1. TlGeI2Br (Pc): r2SCAN with spin-orbit coupling r²SCAN conduction-band-edge Rashba constant 0.83 eV Å, fraction of the CBM spin texture along a single axis (r2SCAN) 65 %, overall proportion of CBM spin polarization along one axis from r2SCAN 62 %, valley splitting energy at the top of the valence band with the r2SCAN meta-GGA 0.000 meV